GGA-PBEsol gives a VTaC₂(110) slab (P4/mmm, #123) (4.3 Å thick film) an average nearest-neighbour interatomic distance of 2.056 Å, a slab thickness between the outermost nuclei of 2.181 Å and a minimum nearest-neighbour distance of 2.009 Å. GGA-PBEsol gives an orthorhombic platinum monosilicide(010) slab (7.2 Å thick film) an average nearest-neighbour interatomic distance of 2.369 Å, a slab thickness between the outermost nuclei of 5.384 Å and a minimum nearest-neighbour distance of 2.341 Å. GGA-PBE gives the (100) surface of WP2 (C2/m) (7.4 Å film) an average nearest-neighbour interatomic distance of 2.435 Å, a slab thickness between the outermost nuclei of 5.811 Å and a minimum nearest-neighbour distance of 2.288 Å. r²SCAN gives a B₄N₃P(010) slab (Cm, #8) (4.1 Å thick film) an average nearest-neighbour interatomic distance of 1.559 Å, a slab thickness between the outermost nuclei of 3.648 Å and a minimum nearest-neighbour distance of 1.450 Å. GGA-PBEsol predicts that a MoFe₂B₄(001) slab (Immm, #71) (6.3 Å thick film) has an average nearest-neighbour interatomic distance of 1.937 Å, a slab thickness between the outermost nuclei of 4.551 Å and a minimum nearest-neighbour distance of 1.792 Å. GGA-PBE gives a rhombohedral elemental bismuth(112̄0) slab (R3̄m, #166) (13.8 Å thick film) an average nearest-neighbour interatomic distance of 3.058 Å, a slab thickness between the outermost nuclei of 11.29 Å and a minimum nearest-neighbour distance of 3.052 Å. GGA-PBEsol predicts that a Zn₅SSe₂Te₂(112̄0) slab (R3m, #160) (4.1 Å thick film) has an average nearest-neighbour interatomic distance of 2.388 Å, a slab thickness between the outermost nuclei of 2.871 Å and a minimum nearest-neighbour distance of 2.237 Å. LDA gives a niobium monophosphide(110) slab (I4₁md, #109) (10.5 Å thick film) an average nearest-neighbour interatomic distance of 2.452 Å, a slab thickness between the outermost nuclei of 9.400 Å and a minimum nearest-neighbour distance of 2.360 Å. GGA-PBE gives the (100) surface of Ta4NbC5 (C2/m) (4.6 Å film) an average nearest-neighbour interatomic distance of 2.057 Å, a slab thickness between the outermost nuclei of 3.432 Å and a minimum nearest-neighbour distance of 2.012 Å. GGA-PBE gives a SrMgO₂(001) slab (Pnma, #62) (17.1 Å thick film) an average nearest-neighbour interatomic distance of 2.121 Å, a slab thickness between the outermost nuclei of 15.35 Å and a minimum nearest-neighbour distance of 1.883 Å. GGA-PBEsol predicts that the (100) surface of Ru3RhCo2Al6 (P2/m) (6.2 Å film) has an average nearest-neighbour interatomic distance of 2.492 Å, a slab thickness between the outermost nuclei of 4.268 Å and a minimum nearest-neighbour distance of 2.448 Å. rev-vdW-DF2 predicts that a sheet of 1T-CrTe2 (P-3m1) (3 layers) has an average nearest-neighbour interatomic distance of 2.684 Å, a thickness between the outermost atoms of 15.45 Å and an average layer-to-layer distance of 6.130 Å.